Calculated properties

Formula	Case	Functional	Remark	ω_harm (intensity-weighted mean) [cm-1]
amorphous SiO₂ with 4.1 OH/nm²	band of the rock of CH3 bonded to N (mixed with the rock of CH3 bonded to C; the higher in wavenumber of 2 such; 2 modes per cell) at the reacting site before the step (O)2Hf(NEtMe)2* + H2O → (O)2Hf(NEtMe)(OH)* + HNEtMe (earlier: Hf(NEtMe)4 binds at O-H and loses NEtMe as HNEtMe, then the grafted group loses NEtMe as HNEtMe to another O-H), supercell cross-section 1.5 nm²	rev-vdW-DF2	such values missed their lab check in r2SCAN+rVV10; one small patch, and a learned potential made the glass	1199